Simulation summary

r2SCAN+rVV10//rev-vdW-DF2 run on reaction Rh(EtCp)(chd)* + O* → Rh(EtCp)* + cyclo[CH(O)CHCH2CH2CHCH]* on Rh(100), chd: 1,3-cyclohexadiene (remark: this method puts whole depositions too far uphill) finished: surface reaction energy ΔE, each adsorbate in its own cell = -2.18 eV
rev-vdW-DF2 run on subsurface N_i in PtSi(011) (Si termination), axis convention b < a < c, θ(N) = 1.3 nm⁻², preferred site 0–2.37 Å deep (remark: a whole plane shifted sideways, so it may depend on the slab's size) finished: N vibrational frequency (lowest of three modes, frozen lattice) = 450 cm⁻¹, intermediate frequency among the three frozen-host vibrational modes of the nitrogen atom = 625 cm⁻¹, vibrational wavenumber of N in the frozen host (highest of its three modes) = 689 cm⁻¹
r2SCAN+rVV10 run on low-k organosilicate glass (SiCOH) with a 1:1 CH3:Si ratio (Si22C22O33H66 supercell), reaction Si-CH3 + H2S → Si-SH + CH4 of one molecule with one Si-CH3 bond, at one 1.84 Å bond picked as typical, with the attacked Si bonded to O at 1.63, O at 1.63, O at 1.63 and C at 1.84 Å, and the leaving C to 3 H and 1 Si at angles of 111°, 111° and 111° to the bond, with the molecule beside it, before it reacts (remark: the glass is a bond-switching model) finished: attacked-Si Bader charge = 3.15 e, Bader charge q(C) of the leaving atom = -0.75 e, partial charge (Bader) on the molecule's S = 0.04 e, partial charge (Bader) on the transferred H = -0.04 e
r²SCAN run on O vacancy near the polar 4H-SiC/SiO2 interfaces (model 3), depth 1.1 Å in a-SiO2 from interface 1, on Si-face 4H-SiC (0001), site with 2 Si bonds (remark: one site in one model; a metastable level in HSE06; the same calculation in HSE06 missed its lab check) finished: +2/+1 trap level above the valence band edge of 4H-SiC = 0.26 eV, +1/0 trap level above the valence band edge of 4H-SiC = 0.19 eV
HISS run on nitrogen incorporated in place of oxygen in a low-density amorphous InGaZnO4 network (mass density 4.75 g/cm³) (remark: a learned potential made the glass; not checked against measurements, and a related check on crystals missed; a single hole may be bound too weakly) finished: std. dev. of the charge-state transition level ε(+1/0) over sites = 0.55 eV
r²SCAN run on indium gallium oxide (amorphous, 1 In per 5 Ga), O atom (bonded to 4 Ga; 3.81 Å from the defect) at interstitial H (charge +1; as a hydroxyl; nearest metals Ga at 2.4 Å, Ga at 2.5 Å, Ga at 2.6 Å, Ga at 3.0 Å and Ga at 3.4 Å) (remark: such values missed their lab check; a learned potential made the glass) finished: ¹⁷O quadrupolar coupling constant C_Q = 2.52 MHz, electric field gradient asymmetry parameter = 0.79
rev-vdW-DF2//r2SCAN+rVV10 run on CHF3 on α-cristobalite SiO2(101) with 4.9 F/nm², 0.61 intact molecules per nm² (remark: not checked against measurements) finished: binding energy to the surface (negative if bound) = -0.20 eV
rev-vdW-DF2 run on Ru(0001) covered by a quarter monolayer of hcp-hollow O in a (2×2) structure, band of the symmetric C-H stretch of CH3 bonded to N (6 modes per cell) at the reacting site after the step Ti(NMe2)4 → Ti(NMe2)3* + NMe2*, A_cell = 1.0 nm² (remark: such values missed their lab check in r2SCAN+rVV10; the product may have lower forms) finished: intensity-weighted mean harmonic frequency = 2849 cm⁻¹
ωB97M-V/C-PCM//B3LYP-D4 run on aqueous cleavage of the Si-H bond of Si-H on the dimer of a nine-atom cage cut from Si(100) and capped with H (a cluster model of silicon) by OH⁻ with N(CH3)4⁺, 1 M pre-complexed etchant, +3 explicit H2O, associative route (remark: this method missed its lab check) finished: reactant-complex free energy at 25 °C, referenced to the free reactants = 32.5 kJ mol⁻¹, free energy of the Si–O bond-forming transition state TS1 relative to the isolated reactants at 25 °C = 36.7 kJ mol⁻¹, ΔG of the adduct intermediate with respect to the separate reactants at 25 °C = 9.2 kJ mol⁻¹, ΔG_TS2 (Si-H breaking + H transfer, T = 25 °C, relative to the free reactants) = 57.9 kJ mol⁻¹, ΔG of the product complex vs. separated reactants (25 °C) = -64.3 kJ mol⁻¹
optB88-vdW//rev-vdW-DF2 run on reaction AlH(CH3)2* → Al(CH3)2* + H* on Al-terminated γ-TiAl(110) precovered with 7.3 I per nm², lateral cell area: 1.37 nm² (remark: this method puts whole depositions too far uphill; the surface itself rearranges; the layer rearranges into a lower form than its reference; an adsorbed state may be short-lived; the layer has a lower arrangement that the search missed; the search may have missed a lower arrangement of the layer; may include a further rebuilding of the surface) finished: surface reaction energy ΔE, each adsorbate in its own cell = -0.72 eV
RPBE run on single Fe adatom at a close-packed step on the W(110) surface finished: total-energy difference, adatom at the base of the step minus adatom on the terrace = -0.324 eV
optB88-vdW//rev-vdW-DF2 run on *AlHF2 → *AlHF + *F on the Al/Ru-terminated RuAl(110) facet (remark: this method puts whole depositions too far uphill) finished: surface reaction energy ΔE, each adsorbate in its own cell = 0.53 eV
ωB97M-V/SMD//B3LYP-D4 run on aqueous cleavage of the Si-O bond of SiF3-OAl(OH)3⁻ (a cluster model of a silicate of Al) by water, associative mechanism in pure water, 3 extra explicit H2O, alternative to the lowest-energy path found (remark: this method missed its lab check; the metal has fewer neighbors than in many solids, so may react far more easily than its film; the metal may hold too few waters; forms with a further bridge, which can be much lower, were left out) finished: largest free energy barrier at 25 °C measured from the reactants or any preceding minimum = 53.1 kJ mol⁻¹
r²SCAN run on InGaZnO4 (R3m) with Y on 6.25% of the Zn sites (7.7×10²⁰ cm⁻³), crystal with Ga and Zn in separate layers, periodic array of neutral dopants, at the undoped r2SCAN lattice, site symmetry 3m (remark: not checked against measurements) finished: ⟨dNN⟩ around Y = 2.136 Å, minimum nearest-neighbor bond length d_min of Y = 2.123 Å, longest Y nearest-neighbor bond length = 2.140 Å, displacement of the Y atom from its ideal lattice site = 0.01 Å, mean radius R1 of the replaced atom's first coordination shell in the dopant-free host = 1.987 Å
r2SCAN-D4//ωB97X-D3(BJ) run on the gas-phase dissociation Cu(nacnac)(OH2) → Cu(OH2) + nacnac, nacnac: N,N'-dimethyl-2,4-pentanediiminato (remark: not checked against measurements) finished: D_0 = 3.71 eV
HSE06 run on gallium vacancy in the vicinity of the interface between a pseudomorphic Al0.5Ga0.5N layer and GaN(0001), Al0.5Ga0.5N side, 1.6 Å from interface 1, adjacent GaN (0001) with Ga polarity, 4 N bonded site (remark: one site in one model; shallow levels aren't counted; the defect moves or rebonds away from this site) finished: stable charge state at the VBM of GaN = 3 e, most stable defect charge when the Fermi energy is at the bottom of the GaN conduction band = -3 e